Formula & Space group & Case & Functional & Mean density of states in a window of roughly ±0.2 eV centred on E$_F$ [states/eV per atom] & Spin polarisation in the vicinity of the Fermi level [%] & Maximum spin magnetic moment on a single atom [μ_B] \\
\hline
PtFe$_2$ (001) surface & I4$_1$/amd, #141 & 11.3 Å film & PBEsol & 1.078 & -46.76 & 2.925 \\